DFT results

When CdMn2V (space group Cmmm) is calculated with PBEsol+DMFT, the largest local d moment surviving at long times in the paramagnet is 2.885 μ_B and the largest instantaneous d-shell magnetic moment is 3.250 μ_B.

When wolframite-type indium orthovanadate (space group P2/c) is calculated with PBEsol+DMFT, the largest local d moment surviving at long times in the paramagnet is 0.000 μ_B and the largest instantaneous d-shell magnetic moment is 1.452 μ_B.

We ran PBEsol+DMFT on N4Na2TiW (space group I-4) and found that its largest local d moment surviving at long times in the paramagnet is 0.041 μ_B and its largest instantaneous d-shell magnetic moment is 1.335 μ_B.

When AgNNi3 (space group Pm-3m) (under biaxial strain of +3% in the (001) plane) is calculated with PBEsol+DMFT, the largest local d moment surviving at long times in the paramagnet is 0.324 μ_B, the largest instantaneous d-shell magnetic moment is 1.068 μ_B and the quasiparticle mass enhancement 1/Z is 1.956.